DFT results

KNa2Ag3Cl6 (#12) by r2SCAN+rVV10 => EFG Vzz (K) 0.58 ×10²¹ V/m², ηQ(K) 0.69, magnitude of the K quadrupole coupling constant 0.839 MHz, highest K NQR frequency 0.452 MHz, EFG Vzz (Na) 0.095 ×10²¹ V/m², ηQ(Na) 0.44
α-LuAlB4 by r2SCAN => EFG Vzz (Lu) -3.81 ×10²¹ V/m², ηQ(Lu) 0.59, magnitude of the Lu quadrupole coupling constant 321 MHz, highest Lu NQR frequency 66.3 MHz, EFG Vzz (Al) 0.74 ×10²¹ V/m², ηQ(Al) 0.12
BaSc2Bi2 (#139) by r2SCAN+rVV10 => average Bader volume of Ba 31.0 Å³, average Bader volume of Sc 15.7 Å³, average Bader volume of Bi 50.0 Å³
Rb2KRuOF5 (#107) by HSE06 => calculated bandgap 3.3 eV
BaMgAu4In2 (#166) by r2SCAN => intensity reflection coefficient at 450 nm 71 %, intensity reflection coefficient at 550 nm 66 %, intensity reflection coefficient at 633 nm 65 %, intensity reflection coefficient at 650 nm 66 %
C25H35NO4 (#1) by r2SCAN+rVV10 => effective mass of electrons 13.00 m0
BaLaAu2 (#11) by r2SCAN => Drude plasma frequency 2.85 eV, r.m.s. Fermi speed 3.28 ×10⁵ m/s, interconnect figure of merit ρλ 21.6 ×10⁻¹⁶ Ω m², minimum plasma frequency 2.55 eV, maximum Drude plasma frequency 3.27 eV, ρλ product along the best axis 17.2 ×10⁻¹⁶ Ω m²
YMgCu2 (Fm-3m) by r2SCAN => ε2^inter(3 eV) 9.3, ε2^inter(5 eV) 6.0